compound	space group	case	method	remark	result	measured
Nb2AuAl3	R-3m	-	WC	-	calculated VBM–CBM gap 0.00 eV	-
Ni$_{3}$Pd$_{2}$PtMnFe	Pm, #6	under 6 GPa	HSE	doubtful: the cell isn't fully relaxed	electronic density of states near the Fermi level (within about 0.2 eV) 0.361 states/eV per atom; spin polarization near the Fermi level -34.21 %; largest local spin magnetic moment μ$_{spin}$ 4.192 Bohr magnetons	-
NiBa$_{3}$O$_{4}$	R$\bar{3}$c, #167	-	PBEsol+DMFT	-	largest lasting magnetic moment of any d shell in the paramagnetic regime 1.883 Bohr magnetons; largest instantaneous d-shell magnetic moment 1.927 Bohr magnetons	-
Hg$_{3}$PbSTe$_{3}$	R3m, #160	-	SevenNet-0 (machine-learned potential)	-	C$_{44}$ 3.37 GPa; Hill-averaged Poisson ratio 0.415; polycrystalline longitudinal sound velocity 2.301 km/s; polycrystalline transverse sound velocity 0.876 km/s; θ$_{D}$^el 89.07 K	-
Cs2NaCrF6	Fm-3m	-	GGA-PBEsol	-	isotropic shear modulus μ (Hill approximation) 20.24 GPa; aggregate Young's modulus Y (VRH) 52.16 GPa; C$_{11}$ 60.54 GPa; C$_{12}$ 31.41 GPa; C$_{44}$ 25.23 GPa; largest local spin magnetic moment μ$_{spin}$ 2.506 Bohr magnetons	-
ZnBr$_{3}$	C2, #5	-	PET-OMat-S (machine-learned potential)	-	heat of formation -0.84 eV/atom	-
Ga$_{2}$Au$_{2}$Pd$_{3}$	C2/m, #12	-2% [001] uniaxial strain	HSE12s	-	calculated VBM–CBM gap 0.00 eV	-
Mg2Sc6O	Fm-3m	at 3 GPa	GGA-PBEsol	-	average volume per atom 19.5 Å³ per atom	-
rock-salt YN	Fm-3m	-	r²SCAN	-	incompressibility 170 GPa	-
UZn2P2O10	C2/m	-	GGA-PBEsol	-	heat of formation -2.32 eV/atom	-
WTi3S4Se4	R3m	-	AM05	-	electronic density of states near the Fermi level (within about 0.4 eV) 0.474 states/eV per atom	-
ordered Hg$_{0.2}$Mg$_{0.8}$S	I$\bar{4}$, #82	+1.5% [110] uniaxial strain	HSE	-	electron band mass 0.28 m_e	-
Ti2S3	R-3	+3% uniaxial strain along [11-20]	r²SCAN	-	average volume per atom 18.0 Å³ per atom	-
Ti5TaSiC3	P3m1	-	HSE	doubtful: it includes the strain energy of another functional's geometry	heat of formation -0.60 eV/atom	-
Zn$_{3}$Ni$_{6}$V$_{2}$Ta	Cmmm, #65	-	GGA-PBEsol	-	incompressibility 196 GPa	-
CeZnIn	P63/mmc	-	HSEsol	-	calculated VBM–CBM gap 0.00 eV	-
Lu$_{3}$CP	Cmcm, #63	-	PET-OMAD-S (machine-learned potential)	-	incompressibility 91 GPa	-
Au$_{4}$SrAs$_{4}$	I4/m, #87	-	r²SCAN	-	heat of formation -0.32 eV/atom	-
Al$_{2}$Ga$_{2}$Sc$_{3}$N$_{7}$	R3m, #160	+1.2% [11$\bar{2}$0] uniaxial strain	r²SCAN+D3(BJ)-ATM	doubtful: the result may have an error that comes from the set-up or the analysis	electron band mass 0.45 m_e	-
BiCsS$_{2}$	R3m, #160	at the lattice parameters of CsBiSe$_{2}$	TASK	-	calculated VBM–CBM gap 1.97 eV	unstrained BiCsS2 (γ): band gap = 1.1 eV
Cu$_{2}$B$_{2}$S$_{3}$Se	Pc, #7	-	AM05+U	-	calculated VBM–CBM gap 1.71 eV	-
PbW$_{3}$	Pm$\bar{3}$n, #223	+0.5% (111) biaxial strain	DFT-LDA	-	average volume per atom 16.7 Å³ per atom	-
Sc$_{2}$H$_{2}$FBr$_{3}$	P3m1, #156	[11$\bar{2}$0]–[0001] shear strain: +4.5%	evGW@r²SCAN	-	calculated smallest direct gap 5.932 eV	-
T′-La2CuO4	I4/mmm	+1.8% shear strain between [001] and [110]	PBEsol+DMFT	-	calculated VBM–CBM gap 0.00 eV	-
Ag2ZnSnSTe3	Cm	-	GGA-PBEsol	-	average volume per atom 28.7 Å³ per atom	-
ScHf2VC4	P2/m	-	GGA-PBEsol	-	heat of formation -0.70 eV/atom	-
In$_{3}$Fe$_{2}$Mn	Cmmm, #65	-	GGA-PBEsol	-	heat of formation 0.26 eV/atom	-
PdCuMg$_{4}$Ge$_{2}$	P$\bar{6}$m2, #187	-1% [1$\bar{1}$00] uniaxial strain	r²SCAN	-	a 4.308 Å; lattice parameter c 8.706 Å; mass density 4.855 g cm⁻³; mean nearest-neighbour (NN) spacing 2.673 Å; minimum first-shell distance around Pd 2.489 Å; largest Pd–ligand distance in the first coordination shell 2.502 Å	-
NiIrCoTa	Pmmm, #47	-	GGA-PBEsol	-	magnetic moment 0.16 μB per atom	-
Mn$_{3}$NP	Cmcm, #63	collinear AFM, moments changing sign from one (100) plane to the next	GGA-PBEsol	-	magnetic moment 0.00 μB per atom	-
AgUP$_{2}$	I4/mmm, #139	-	DFT-LDA	-	magnetic moment 0.27 μB per atom	-
Ag$_{3}$Ti$_{3}$Hf$_{3}$Hg$_{2}$Mg	Cmm2, #35	+1% [010] uniaxial strain	HSE	-	calculated VBM–CBM gap 0.00 eV	-